DFT results

compound	space group	case	functional	remark	²⁷Al isotropic hyperfine coupling constant [MHz]	axial part b of the aluminum-27 hyperfine interaction (A∥ = A$_{iso}$ + 2b) [MHz]
w-aluminum nitride	-	Ir$_\text{Al}$ defect, charge 0, spin 1, about C3v symmetry, nucleus: Al with 4 N at 1.85 to 1.89 Å, 3.16 Å from the atom with the most spin, mean of 6 alike	DD-PBE0 on HSE06 geometries	the isotropic part lacks core polarization	6.80	0.66
alpha-aluminum oxide	-	W$_\text{i}$ defect, charge +2, spin 1, about S6 symmetry, nucleus: Al with 6 O at 1.82 to 2.00 Å, 3.71 Å from the atom with the most spin, mean of 6 alike	r2SCAN on HSE06 geometries	the isotropic part lacks core polarization	4.55	0.60
zircon (ZrSiO$_4$)	-	Al$_\text{Si}$-V$_\text{O}$ pair, charge +2, spin 1/2, about C1 symmetry, nucleus: Al with 4 O at 1.69 to 1.85 Å, part of the defect, 2.83 Å from the atom with the most spin	DFT-HSE06	the isotropic part lacks core polarization	-0.01	0.77
ordered Hf$_{0.5}$Zr$_{0.5}$O$_2$	No. 7	Al$_\text{Hf}$-W$_\text{Hf}$ pair, polar orthorhombic phase, Hf and Zr in alternate (001) planes, charge -1, spin 1, about C1 symmetry, nucleus: Al with 6 O at 1.89 to 2.13 Å, part of the defect, 3.72 Å from the atom with the most spin	PBEsol on HSE06 geometries	the isotropic part lacks core polarization	5.76	0.57
Si2N2O	Cmc21	Al on Si's site next to O on N's site, charge -1, spin 1/2, about C1 symmetry, nucleus: Al with 2 O at 1.71 to 1.74 Å and 2 N at 1.83 to 1.84 Å, part of the defect, 3.65 Å from the atom with the most spin	PBEsol on HSE06 geometries	this charge is never the stable one; the isotropic part lacks core polarization	-0.09	0.24
HfO2	Pca21	Al on Hf's site next to Al on Hf's site, charge -1, spin 1/2, about C1 symmetry, nucleus: Al with 5 O at 1.87 to 2.18 Å, part of the defect, 2.73 Å from the atom with the most spin	DFT-HSE06	this charge is never the stable one; the electron may be partly the host's own; the isotropic part lacks core polarization	-4.70	0.59